Calculated properties

compound & system & theory & remark & result \\
\hline
aminated monoclinic HfO2(001), with 3.8 bridging NH2 and 3.8 bridging OH per nm², then modified (NH2 replaced by Cl: 3.8 per nm²) & recoil ejection of HfCl from the surface, kick along the outward normal to the group HfCl as a whole with ligands that it shared with its neighbours, which has 5 Hf-O and 1 Cl-Hf bonds to the surface and whose Hf lies 2.26 Å below the highest atom, 1.06 nm² cell at 0 K & r2SCAN molecular dynamics & not checked against measurements & outward E$_{kin}$ of HfClO(OH) after escape (estimate for 16.96 eV recoil) 3.26 eV; outward E$_{kin}$ of HfClO(OH) after escape (estimate for 28.27 eV recoil) 14.48 eV \\
Co(tmeda)Cl adsorbed on Co(0001) & tmeda: tetramethylethylenediamine & RPBE//rev-vdW-DF2 & the same calculation in rev-vdW-DF2 missed its lab check; a pose with a barely broken bond is lower; some starts fell apart, so it may be short-lived & ΔE$_{form}$, energy zero set by solid Co and CH$_{4}$, NH$_{3}$, HCl and H$_{2}$ gases 6.97 eV \\
vacuum-separated Hf$_{0.5}$Zr$_{0.5}$O$_{2}$ (001) slab containing 6 cation planes and constructed from the non-centrosymmetric orthorhombic structure (space group Pca2_1) & polarization along c, alternating Hf and Zr planes, 1×2 surface cell, 2 × (OH⁻ on +P, H⁺ on −P), 2 La on Hf sites and 1 O vacancy per 53 Å² cell, dopants mid-film & r2SCAN+rVV10 & not checked against measurements; includes a rearrangement of a face; sensitive to the arrangement of H; its sign can depend on which middle layer the dopants took & Δ[E$_{vac}$(+P face) − E$_{vac}$(−P face)] on doping -1.23 eV \\
hexagonal lanthanum sesquioxide & defect pair of an O interstitial and Si on the La site, charge -1, at a 4-fold site of O, C1 but nearly Cs symmetry, atom: the defect's O, with 1 Si, 3 La and 7 O as neighbours & r²SCAN & the structure may be metastable in r2SCAN & Einstein frequency along the stiffest axis (all other atoms fixed) 765 cm-1; middle principal Einstein frequency of the atom with the rest of the lattice held fixed 391 cm-1; Einstein-oscillator wavenumber ν̃_E for one atom vibrating along its axis of smallest force constant in an otherwise rigid lattice 354 cm-1 \\
amorphous mixed oxide of indium, gallium and zinc in the atomic proportions 1:3:2 & In atom (with a share of the trapped electrons; neighbours O at 2.08, 2.16, 2.24 and 2.35 Å; nearest metal Ga at 2.70 Å; 2.13 Å from the defect) at an O vacancy with one H 3.8 Å away (charge -1; as H on metal; the missing O was bonded to 3 Ga; the metals nearest to the vacant site are Ga at 1.4 Å, In at 2.1 Å, Zn at 2.4 Å, Ga at 3.3 Å and Ga at 3.4 Å) & r2SCAN ΔSCF & not checked against measurements; a learned potential made the glass; metals trap two of the electrons, and in HSE06 such forms are almost never as stable as charge +1; without the cell's charged background, about 0.2 eV higher per unit of positive charge & ΔBE(In 3d) relative to the In mean in the defect-free film -0.23 eV \\
OH/H-terminated Si$_{0.5}$Ge$_{0.5}$(100) (OH on Si and H on Ge in each dimer, alternating sides of the row) & etch step (*GeH)(*Si)2Si(OH) + HF(g) + H2O(g) → (*GeH)(*Si)2SiF + H2O(g) + H2O(g) (HF replacing OH, with H2O as the proton's relay), initial coordination shell of Si: O at 1.66 Å, two Si at 2.35 and 2.36 Å, Ge at 2.47 Å, rupture of the 1.66 Å bond, supercell area 1.22 nm² & r2SCAN+rVV10 & one random arrangement of the alloy; the saddle covers only part of the step & change Δp in the outward component of the cell's electric dipole moment from the starting surface to the activated complex 0.24 e Å; Hirshfeld charge on the reacting Si atom at the transition state 0.20 e; Hirshfeld charge on the reacting F atom at the transition state -0.19 e \\
α-cristobalite SiO$_{2}$(101) surface with OSiMe3 and OH densities of 2.4 and 2.4 nm⁻² & reaction O-H* + WF6 → O-WF5* + HF (first ligand exchange), 1.63 nm² supercell & transition-state theory on HSE06-D3(BJ)//r2SCAN+rVV10 with a ωB97M-V cluster correction & r2SCAN+rVV10 missed its lab check on barriers & decadic logarithm of the rate of passage over the barrier (s⁻¹ per empty site) starting from gas at 1 Torr and 100 °C -9.6; decadic logarithm of the rate of passage over the barrier (s⁻¹ per empty site) starting from gas at 1 Torr and 200 °C -7.5; decadic logarithm of the rate of passage over the barrier (s⁻¹ per empty site) starting from gas at 1 Torr and 300 °C -6.1; decadic logarithm of the rate of passage over the barrier (s⁻¹ per empty site) starting from gas at 1 Torr and 400 °C -5.1; log10 of the first-order rate constant in s⁻¹ for barrier crossing from the adsorbed state at 100 °C -2.6; log10 of the first-order rate constant in s⁻¹ for barrier crossing from the adsorbed state at 200 °C 0.3 \\
F/O/W(110) (7.1 F nm⁻² adsorbed after ½ ML O in threefold hollows with 2×1 order) & reaction 1/2 F2(g) → F(surface), 1.13 nm² surface cell & RPBE//r2SCAN+rVV10 & r2SCAN+rVV10 missed its lab check; a rebuilt layer, which a real surface needn't reach & avg. reaction energy, zero to current coverage -3.20 eV; coverage-averaged reaction energy, 3.5 nm⁻² → this coverage -3.07 eV \\